{"formula": "HfO8Sn2Zr", "sg": "Pmmm", "xc": "PBE", "density [g/cm³]": 6.868, "mean distance to the nearest neighbour [Å]": 2.099, "lattice constant a [Å]": 3.239, "lattice constant b [Å]": 6.876, "lattice constant c [Å]": 6.895, "mean distance from the Sn site to its 6 nearest neighbours [Å]": 2.100}
{"formula": "N4V3Zr", "sg": "Cmmm", "xc": "PBE", "remark": "not the ground state; doubtful", "density [g/cm³]": 6.428, "mean distance to the nearest neighbour [Å]": 2.098, "lattice constant a [Å]": 5.997, "lattice constant b [Å]": 8.553, "lattice constant c [Å]": 3.023, "mean distance from the V site to its 6 nearest neighbours [Å]": 2.111}
{"formula": "LN (LiNbO3)", "sg": "C2/m", "measured": "LiNbO3 (trigonal 3m, R3c): density 4.64 g/cm³ (single crystal)", "xc": "LDA", "density [g/cm³]": 4.315, "mean distance to the nearest neighbour [Å]": 1.961, "lattice constant a [Å]": 4.974, "lattice constant b [Å]": 9.532, "lattice constant c [Å]": 4.927, "β of the conventional cell [°]": 103.0}
{"formula": "PdSb3", "sg": "Im-3", "xc": "PBEsol", "density [g/cm³]": 7.485, "mean distance to the nearest neighbour [Å]": 2.676, "lattice constant a [Å]": 9.425, "mean distance from the Pd site to its 6 nearest neighbours [Å]": 2.676}
{"formula": "K2S4ZnZr", "sg": "F-43m", "xc": "PBE", "density [g/cm³]": 1.957, "mean distance to the nearest neighbour [Å]": 2.831, "lattice constant a [Å]": 10.72, "mean distance from the S site to its 2 nearest neighbours [Å]": 2.321}
{"formula": "AsAuCa2", "sg": "Fm-3m", "case": "+1.5% biaxial strain parallel to (110)", "xc": "PBEsol", "density [g/cm³]": 6.275, "mean distance to the nearest neighbour [Å]": 3.089, "shortest distance from Au to its first shell of neighbours [Å]": 3.093, "longest distance from Au to its first shell of neighbours [Å]": 3.140, "strain normal to the (110) plane [%]": -1.044}
{"formula": "In7Pt3", "sg": "Im-3m", "measured": "a = 9.42 Å (D8f)", "xc": "LDA", "density [g/cm³]": 11.19, "mean distance to the nearest neighbour [Å]": 2.756, "lattice constant a [Å]": 9.376, "mean distance from the In site to its first shell of neighbours [Å]": 2.853}
{"formula": "CoCO3", "sg": "R-3c", "measured": "density 4.13 g/cm³ (sphaerocobaltite), a = 4.658, c = 14.958 Å (calcite type (cobalticalcite), 299 K, X-ray diffraction)", "xc": "PBE", "density [g/cm³]": 4.150, "mean distance to the nearest neighbour [Å]": 1.461, "lattice constant a [Å]": 4.678, "lattice constant c [Å]": 15.07, "mean distance from the Co site to its 6 nearest neighbours [Å]": 2.118}
{"formula": "CdHgSeTe", "sg": "P4/mmm", "xc": "PBEsol", "density [g/cm³]": 8.696, "mean distance to the nearest neighbour [Å]": 2.912, "lattice constant a [Å]": 4.118, "lattice constant c [Å]": 5.850, "mean distance from the Cd site to its 6 nearest neighbours [Å]": 2.916}
{"formula": "V2STe2", "sg": "P-6m2", "case": "spins alternating (11-20) planes", "xc": "PBEsol", "density [g/cm³]": 6.029, "mean distance to the nearest neighbour [Å]": 2.492}
{"formula": "Rb2InCuCl6", "sg": "Fm-3m", "xc": "PBEsol", "density [g/cm³]": 3.728, "mean distance to the nearest neighbour [Å]": 2.681, "lattice constant a [Å]": 10.00, "mean distance from the In site to its 6 nearest neighbours [Å]": 2.547}
{"formula": "LaLuMgSe4", "sg": "I4mm", "xc": "PBEsol", "density [g/cm³]": 6.273, "mean distance to the nearest neighbour [Å]": 2.601, "lattice constant a [Å]": 4.826, "lattice constant c [Å]": 14.87, "mean distance from the Se site to its 2 nearest neighbours [Å]": 2.597}